First-principles data

1. BaPbF₂Br₂ in P4mm, #99: GGA-PBEsol lowest optical-branch frequency at the BZ center (negative for an imaginary mode) 22.32 cm-1, mean electronic dielectric constant ε∞ 4.413, long-wavelength index of refraction (isotropic average) 2.101, refractive index difference ne − no -0.112
2. GePb₂Te₃ in P3̄m1, #164, at 4 GPa: r²SCAN lowest optical-branch frequency at the BZ center (negative for an imaginary mode) 27.85 cm-1
3. GaAl₂BSb₄ in Pmm2, #25: r²SCAN lowest optical-branch frequency at the BZ center (negative for an imaginary mode) 55.39 cm-1, average lattice thermal conductivity at 300 K 27.68 W/mK, direction-averaged lattice contribution to the thermal conductivity at 300 K with every element isotopically pure 28.45 W/mK
4. intermetallic Pt₇Ni₂ in P3̄1m, #162, at 5 GPa: PET-OMat-S (machine-learned potential) lowest optical-branch frequency at the BZ center (negative for an imaginary mode) 63.12 cm-1
5. MoC in Cmcm: PET-OMAD-S (machine-learned potential) lowest optical-branch frequency at the BZ center (negative for an imaginary mode) 109.8 cm-1
6. tungsten gallium carbide (W₂GaC) in P6₃/mmc, #194, at 6 GPa: GGA-PBEsol lowest optical-branch frequency at the BZ center (negative for an imaginary mode) 62.56 cm-1
7. MgZn2Te3 in P3m1: GGA-PBEsol lowest optical-branch frequency at the BZ center (negative for an imaginary mode) 33.84 cm-1
8. PtIn2 in Fm-3m, +1.2% biaxial strain in the (111) plane: HSE lowest optical-branch frequency at the BZ center (negative for an imaginary mode) 128.7 cm-1
9. In4NAs3 in P3m1, on the lattice of In4NP3: r²SCAN lowest optical-branch frequency at the BZ center (negative for an imaginary mode) 23.43 cm-1
10. intermetallic Cu₂AgAu in P2/m, #10: EAM (force field) lowest optical-branch frequency at the BZ center (negative for an imaginary mode) 56.59 cm-1
11. ordered Sn₀.₁₂₅Ge₀.₂₅Si₀.₆₂₅ in Pmm2, #25, -1.2% biaxial strain in the (100) plane: PET-OMat-S (machine-learned potential) lowest optical-branch frequency at the BZ center (negative for an imaginary mode) 68.00 cm-1
12. In₂Ga₃P₄Sb in R3m, #160, +1.6% biaxial strain in the (0001) plane, other dimensions held: GGA-PBEsol lowest optical-branch frequency at the BZ center (negative for an imaginary mode) 37.83 cm-1
13. intermetallic SrMgAgAl₂ in Imm2, #44: GGA-PBEsol lowest optical-branch frequency at the BZ center (negative for an imaginary mode) 92.54 cm-1, dimensionless electron–phonon coupling λel-ph 0.351, 300 K electron mean free path 9.587 nm
14. In4AsSb3 in Amm2: r²SCAN (remark: metallic, and in good metals electrons carry most of the heat; the lattice part leaves out scattering by electrons, so may be too high) lowest optical-branch frequency at the BZ center (negative for an imaginary mode) 32.99 cm-1, average lattice thermal conductivity at 300 K 11.36 W/mK, direction-averaged lattice contribution to the thermal conductivity at 300 K with every element isotopically pure 11.40 W/mK
15. RbClF in I4/mmm: SevenNet-0 (machine-learned potential) lowest optical-branch frequency at the BZ center (negative for an imaginary mode) 46.89 cm-1
16. intermetallic IrAg₇ in Fm3̄m, #225, +3% biaxial strain in the (001) plane, other dimensions held: HSE lowest optical-branch frequency at the BZ center (negative for an imaginary mode) 58.89 cm-1